Mo13Cr3 (Amm2) | r²SCAN | shortest Cr–Cr bond length 2.67 Å | first-neighbor distance r(Mo–Cr) 2.68 Å | shortest Mo–Mo bond length 2.69 Å
URb2Se3S (#71) | r2SCAN+rVV10 | first-neighbor distance r(U–S) 2.57 Å | first-neighbor distance r(U–Se) 2.60 Å | first-neighbor distance r(Rb–Se) 3.45 Å
Sn2AuPd3 (#164) | r²SCAN | first-neighbor distance r(Pd–Sn) 2.67 Å | first-neighbor distance r(Pd–Au) 2.87 Å
calcium chloride iodide (CaICl) (#12) | r2SCAN+rVV10 | first-neighbor distance r(Ca–Cl) 2.73 Å | first-neighbor distance r(Ca–I) 3.12 Å
Zn3MnLa2Ge4 (#115) | r²SCAN | first-neighbor distance r(Zn–Ge) 2.47 Å | first-neighbor distance r(Mn–Ge) 2.59 Å | first-neighbor distance r(La–Ge) 3.30 Å
LaCaRbBr6 (#163) | r2SCAN+rVV10 | first-neighbor distance r(Ca–Br) 2.89 Å | first-neighbor distance r(La–Br) 2.94 Å | first-neighbor distance r(Rb–Br) 3.39 Å
In5FeZr (#123) | r²SCAN | first-neighbor distance r(Fe–In) 2.70 Å | shortest In–In bond length 2.99 Å | first-neighbor distance r(Zr–In) 3.16 Å
RbAgYCl5 (C2/c) | r2SCAN+rVV10 | first-neighbor distance r(Ag–Cl) 2.57 Å | first-neighbor distance r(Y–Cl) 2.61 Å | first-neighbor distance r(Rb–Cl) 3.21 Å
HoErO2S (P3m1) | r²SCAN | first-neighbor distance r(Er–O) 2.24 Å | first-neighbor distance r(Ho–O) 2.24 Å | first-neighbor distance r(Er–S) 2.85 Å
KMoO2(AsO4) (Pnma) | r²SCAN | first-neighbor distance r(As–O) 1.68 Å | first-neighbor distance r(Mo–O) 1.70 Å | first-neighbor distance r(K–O) 2.62 Å
SnMgGeCl6 (#102) | r2SCAN+rVV10 | first-neighbor distance r(Mg–Cl) 2.49 Å | first-neighbor distance r(Ge–Cl) 2.58 Å | first-neighbor distance r(Sn–Cl) 2.79 Å
In2MgCa3 (#65) | r²SCAN | first-neighbor distance r(Ca–In) 3.25 Å | first-neighbor distance r(Ca–Mg) 3.35 Å
C18H9BBrF2N3 (P-1) | r2SCAN+rVV10 | first-neighbor distance r(C–H) 1.08 Å | first-neighbor distance r(C–N) 1.16 Å | shortest C–C bond length 1.37 Å | first-neighbor distance r(B–F) 1.38 Å | first-neighbor distance r(C–Br) 1.90 Å
HgP2 (#160) | r2SCAN+rVV10 | shortest P–P bond length 2.25 Å | shortest Hg–Hg bond length 3.26 Å
Bi2CaSr3O9 (#2) | r²SCAN | first-neighbor distance r(Bi–O) 2.03 Å | first-neighbor distance r(Ca–O) 2.24 Å | first-neighbor distance r(Sr–O) 2.46 Å
HfZnF6 (#148) | r²SCAN | first-neighbor distance r(Hf–F) 2.00 Å | first-neighbor distance r(Zn–F) 2.02 Å
Rh3AlSr8O16 (#121) | r²SCAN | first-neighbor distance r(Al–O) 1.90 Å | first-neighbor distance r(Rh–O) 1.95 Å | first-neighbor distance r(Sr–O) 2.45 Å
Eu2YTaO7 (Cmcm) | r²SCAN | first-neighbor distance r(Ta–O) 1.98 Å | first-neighbor distance r(Eu–O) 2.23 Å | first-neighbor distance r(Y–O) 2.31 Å
tetragonal Rb2TeI6 (P4/mnc) | r2SCAN+rVV10 | first-neighbor distance r(Te–I) 2.95 Å | first-neighbor distance r(Rb–I) 3.77 Å
Nb8AuSe20 (#12) | r2SCAN+rVV10 | shortest Se–Se bond length 2.36 Å | first-neighbor distance r(Au–Se) 2.47 Å | first-neighbor distance r(Nb–Se) 2.55 Å
CrSc3Na3Te8 (#166) | r2SCAN+rVV10 | first-neighbor distance r(Cr–Te) 2.80 Å | first-neighbor distance r(Sc–Te) 2.91 Å | first-neighbor distance r(Na–Te) 3.16 Å
Au2PrSi2 (#139) | r²SCAN | shortest Si–Si bond length 2.35 Å | first-neighbor distance r(Au–Si) 2.57 Å | first-neighbor distance r(Pr–Si) 3.28 Å
MoW2Te2Se2S2 (#156) | r2SCAN+rVV10 | first-neighbor distance r(W–S) 2.44 Å | first-neighbor distance r(W–Se) 2.53 Å | first-neighbor distance r(Mo–Te) 2.69 Å
CsBiMgI6 (P312) | r2SCAN+rVV10 | first-neighbor distance r(Mg–I) 2.93 Å | first-neighbor distance r(Bi–I) 3.08 Å | first-neighbor distance r(Cs–I) 3.77 Å